Formula & Symmetry & Theory & Result & observed \\
\hline
La$_{2}$RhRuI$_{2}$ & P-3m1 & vdW-DF-cx & formation energy -0.9 eV per atom & - \\
RbTl3PbS3 & P21/m & r²SCAN+rVV10 & ρ 6.83 g/cc; E$_{hull}$ (compound itself excluded from the hull) 6 meV atom⁻¹; E$_{coh}$ 3.19 eV per atom & - \\
ThMnNiGe2 & I-4m2 & DFT-PBE & largest site-resolved magnetic moment 2.97 μ_B; J$_{s}$ 0.46 T; unsigned degree of spin polarisation at E$_{F}$ 31 %; E(lowest non-FM order) − E(FM) 44 meV per magnetic atom & - \\
Cu(OH)Cl & P21/c & r²SCAN+rVV10 & ρ 3.85 g/cc; E$_{hull}$ (compound itself excluded from the hull) -8 meV atom⁻¹; E$_{coh}$ 3.58 eV per atom & Cu(OH)Cl (hexagonal): density 3.78 g/cm³ \\
Ti$_{2}$GeO$_{6}$ & P4$_{2}$/mnm & DFT-r2SCAN & r2SCAN-calculated ε$_{inf}$ 5.96 & - \\
TiVClF$_{5}$ & P1 & r²SCAN+U & ρ 3.38 g/cc & - \\
Hf5Sn2Sb2 & Cmcm & r²SCAN+rVV10 & calculated energy band gap 0.0 eV & - \\
NaBaAsO$_{4}$ & P3m1 & DFT-r2SCAN & ρ 4.66 g/cc; E$_{hull}$ (compound itself excluded from the hull) 17 meV atom⁻¹; E$_{coh}$ 4.73 eV per atom & - \\